Simulation summary

monoclinic Ni$_3$Pt$_4$Ta$_2$ (No. 12), (001) surface plane, 7.5 Å film / EAM (force field) / γ$_{surf}$ 2.11 J/m2
tetragonal Al$_4$PtIr$_3$ (No. 123), (110) surface plane, 4.1 Å film / MS-PBEl (remark: doubtful: it includes the strain energy of another functional's geometry) / γ$_{surf}$ 2.38 J/m2
V2Fe3Si (P63/mmc), (10-10) surface, 4.0 Å film / DFT (r2SCAN) (remark: doubtful) / γ$_{surf}$ 2.78 J/m2
monoclinic Sn$_2$Ge$_3$S$_2$Se$_3$ (No. 8), (010) surface plane, 5.9 Å film / WC (remark: doubtful: it includes the strain energy of another functional's geometry) / γ$_{surf}$ 0.44 J/m2
tetragonal rutile tin dioxide, (101) surface plane, 5.3 Å film / SevenNet-0+D3(BJ) (machine-learned potential) / γ$_{surf}$ 1.55 J/m2
tetragonal ordered HgS$_{0.4}$Te$_{0.6}$ (No. 119), (100) surface plane, 8.9 Å film / hybrid DFT (HSE06) (remark: doubtful: it includes the strain energy of another functional's geometry) / γ$_{surf}$ 0.11 J/m2
tetragonal Cu$_3$Au$_5$ (No. 123), (110) surface plane, 10.0 Å film / AM05 (remark: doubtful: it includes the strain energy of another functional's geometry) / γ$_{surf}$ 1.55 J/m2
cubic Mg$_2$C (dimagnesium carbide) (No. 225), (111) surface plane, 9.4 Å film / BEEF-vdW / γ$_{surf}$ 0.94 J/m2
tetragonal Fe$_3$B$_2$ (No. 127), (101) surface plane, 3.8 Å film / DFT (PBEsol) / γ$_{surf}$ 3.32 J/m2
orthorhombic Ni$_3$Ti$_2$ (No. 63), (001) surface plane, 4.3 Å film / hybrid DFT (HSE06) (remark: doubtful: it includes the strain energy of another functional's geometry) / γ$_{surf}$ 1.94 J/m2
LiGaSi (F-43m), (110) surface, 16.4 Å film / DFT (PBEsol) / γ$_{surf}$ 0.90 J/m2
monoclinic Al$_4$Ni$_2$NbTa (No. 8), (010) surface plane, 3.8 Å film / PET-OMat-S (machine-learned potential) / γ$_{surf}$ 1.50 J/m2
rhombohedral ordered CdS$_{0.5}$Te$_{0.5}$ (No. 160), (11$\bar{2}$0) surface plane, 8.7 Å film / LAK (remark: doubtful: it includes the strain energy of another functional's geometry) / γ$_{surf}$ 0.27 J/m2
tetragonal GaZnCuIr (No. 119), (100) surface plane, 3.8 Å film / TM (remark: doubtful: it includes the strain energy of another functional's geometry) / γ$_{surf}$ 1.86 J/m2
RaSb2O6 (P-31m), (11-20) surface, 8.0 Å film / HSEsol (remark: doubtful: it includes the strain energy of another functional's geometry) / γ$_{surf}$ 1.15 J/m2
trigonal ZrHf$_2$C$_2$N (No. 164), (11$\bar{2}$0) surface plane, 4.9 Å film / PET-MAD-S 1.6 (machine-learned potential) / γ$_{surf}$ 3.68 J/m2
tetragonal Hg$_5$Mn$_2$ (No. 127), (100) surface plane, 14.6 Å film / DFT (r2SCAN) / γ$_{surf}$ 0.49 J/m2
trigonal CdNa$_2$STe (No. 156), (11$\bar{2}$0) surface plane, 11.4 Å film / DFT (PBEsol) / γ$_{surf}$ 0.38 J/m2
ZrIrPdAl (F-43m), (110) surface, 4.5 Å film / hybrid DFT (HSE06) (remark: doubtful: it includes the strain energy of another functional's geometry) / γ$_{surf}$ 1.55 J/m2
orthorhombic Nb$_2$B$_3$ (No. 63), (001) surface plane, 9.3 Å film / DFT (PBEsol) / γ$_{surf}$ 3.40 J/m2
CaAg2GeSi (I4mm), (100) surface, 8.5 Å film / DFT (r2SCAN) / γ$_{surf}$ 1.05 J/m2
BaVS3 (C2221), (110) surface, 5.7 Å film / DFT (PBEsol) / γ$_{surf}$ 0.35 J/m2
MgZn2Al2 (I4/mmm), (100) surface, 5.8 Å film / TM (remark: doubtful: it includes the strain energy of another functional's geometry) / γ$_{surf}$ 1.26 J/m2
tetragonal NiRu$_2$Sc$_3$ (No. 123), (110) surface plane, 9.0 Å film / hybrid DFT (HSE06) (remark: doubtful: it includes the strain energy of another functional's geometry) / γ$_{surf}$ 2.03 J/m2
hexagonal Sr$_6$SiSn$_2$ (No. 189), (10$\bar{1}$0) surface plane, 14.9 Å film / hybrid DFT (HSE06) (remark: doubtful: it includes the strain energy of another functional's geometry) / γ$_{surf}$ 0.60 J/m2
monoclinic MoW$_4$Ta (No. 11), (010) surface plane, 8.9 Å film / DFT (PBEsol) / γ$_{surf}$ 3.40 J/m2
Fe3PtNi2 (P4/mmm), (110) surface, 7.3 Å film / HSEsol (remark: doubtful: it includes the strain energy of another functional's geometry) / γ$_{surf}$ 2.38 J/m2
orthorhombic Sn$_4$CuNiCa$_2$ (No. 38), (110) surface plane, 7.8 Å film / hybrid DFT (HSE06) (remark: doubtful: it includes the strain energy of another functional's geometry) / γ$_{surf}$ 0.80 J/m2
tetragonal InNi$_2$Lu$_2$ (No. 127), (100) surface plane, 3.6 Å film / SevenNet-0 (machine-learned potential) / γ$_{surf}$ 1.20 J/m2
tetragonal Al$_2$CuCo$_3$ (No. 99), (110) surface plane, 7.9 Å film / PET-OMat-S (machine-learned potential) / γ$_{surf}$ 1.79 J/m2
tetragonal Ga$_2$AgAsSe$_2$ (No. 119), (100) surface plane, 4.0 Å film / r²SCAN+D4 / γ$_{surf}$ 0.51 J/m2
TiVC (I-4m2), (100) surface, 8.2 Å film / WC (remark: doubtful: it includes the strain energy of another functional's geometry) / γ$_{surf}$ 2.34 J/m2